Simulation summary

rev-vdW-DF2//r2SCAN+rVV10 gives O3 adsorbed on GaAs(100)-(2×2), ending in As dimers with one H each (molecular adsorption, coverage 0.78 nm⁻²) (remark: not checked against measurements; at best metastable, as a reacted form is lower in r2SCAN+rVV10; a bond of the surface opens) a ΔE_ads (negative means binding) of -2.27 eV. RPBE//rev-vdW-DF2 gives AlHCl2 on Al/Cu-terminated η2-CuAl(001) (axis setting b < c < a) (remark: the same calculation in rev-vdW-DF2 missed its lab check) a binding energy to the surface (negative if bound) of -1.30 eV and a formation energy relative to Al(s), HCl(g) and H2(g) of -2.93 eV. rev-vdW-DF2//r2SCAN+rVV10 predicts that MeOH adsorbed on Ge(110), with one H on each top Ge atom (molecular adsorption, coverage 0.74 nm⁻²) (remark: not checked against measurements) has a ΔE_ads (negative means binding) of -0.20 eV. vdW-DF2 gives HBr adsorbed at the bare WC(0001) surface terminated by W atoms (molecular adsorption, coverage 1.14 nm⁻²) (remark: the same calculation in r2SCAN+rVV10 missed its lab check; at best metastable, as a reacted form is lower in r2SCAN+rVV10) a ΔE_ads (negative means binding) of -0.25 eV. r2SCAN+rVV10//rev-vdW-DF2 gives HCOOH on Ru(10-15) with 1.2 dmpd nm⁻² preadsorbed (1.69 nm² cell, dmpd: 2,4-dimethylpentadienyl) (remark: the same calculation in rev-vdW-DF2 missed its lab check on clean surfaces) a binding energy to the surface (negative if bound) of -1.45 eV. rev-vdW-DF2//r2SCAN+rVV10 gives EtOH adsorbed on InP(100)-(2×2), ending in P dimers with one H each (molecular adsorption, coverage 0.72 nm⁻²) (remark: not checked against measurements) a ΔE_ads (negative means binding) of -0.50 eV. RPBE//rev-vdW-DF2 gives Mo(N(CH3)2)4 adsorbed on Si-terminated tetragonal MoSi2(112) precovered with 1.2 N(CH3)2 per nm² (1.65 nm² cell) (remark: the same calculation in rev-vdW-DF2 missed its lab check on clean surfaces) a binding energy to the surface (negative if bound) of -0.14 eV. rev-vdW-DF2 predicts that CO adsorbed on Si-terminated Mo3Si(110) precovered with 3.0 CO per nm² (1.35 nm² surface supercell) (remark: this method missed its lab check on clean surfaces) has a binding energy to the surface (negative if bound) of -1.65 eV and a ΔΔE_ads vs. clean surface (positive = weaker binding) of 0.03 eV. r2SCAN+rVV10 predicts that clean In0.5Ga0.5As(110) with adsorbed GeH4 (molecular adsorption, coverage 0.69 nm⁻²) (remark: this method missed its lab check; the alloy is an ordered stand-in) has a ΔE_ads (negative means binding) of -0.35 eV. optB88-vdW//rev-vdW-DF2 gives Al(acac)Cl2 adsorbed on Al/Cu-terminated θ-CuAl2(101) (acac: acetylacetonate) (remark: the same calculation in rev-vdW-DF2 missed its lab check; some starts fell apart, so it may be short-lived) a binding energy to the surface (negative if bound) of -1.25 eV and a ΔEf (vs. Al(s), CH4(g), H2O(g), HCl(g), H2(g)) of -0.58 eV. ωB97M-V//r2SCAN+rVV10 gives Si(OEt)4 adsorbed on fluorinated bixbyite Y2O3(111), with 3.1 bridging F per nm² (molecular adsorption, coverage 0.52 nm⁻²) (remark: not checked against measurements) a ΔE_ads (negative means binding) of -2.73 eV. r2SCAN+rVV10 in VASP gives TaCl5 adsorbed on a free monolayer of WSe2 (coverage 0.66 per nm², intact) (remark: not checked against measurements) a ΔE_ads (negative means binding) of -0.47 eV. r2SCAN+rVV10//rev-vdW-DF2 predicts that CH3Cl adsorbed on the Al-terminated Ni2Al3(10-11) surface (remark: the same calculation in rev-vdW-DF2 missed its lab check) has a binding energy to the surface (negative if bound) of -0.49 eV and a formation energy referenced to gas-phase CH4, HCl and H2 of 0.45 eV. optB88-vdW//rev-vdW-DF2 gives Al(C2H5)3/I-covered γ-TiAl(110) (Al-terminated, 6.6 I/nm²) (1.37 nm² surface supercell) (remark: the same calculation in rev-vdW-DF2 missed its lab check on clean surfaces; the surface itself rearranges; may include a further rebuilding of the surface) a binding energy to the surface (negative if bound) of -0.93 eV. RPBE//rev-vdW-DF2 predicts that HCOOH on Mo(110) with 2.9 preadsorbed (CH3)3CN per nm² (1.75 nm² surface supercell) (remark: the same calculation in rev-vdW-DF2 missed its lab check on clean surfaces) has a binding energy to the surface (negative if bound) of 0.13 eV. rev-vdW-DF2 predicts that SiF2I2 on Co/Si-terminated CoSi2(110) (remark: this method missed its lab check) has a binding energy to the surface (negative if bound) of -0.82 eV and a formation energy (gas-phase reference states: HF, SiH4, HI, H2) of -4.58 eV.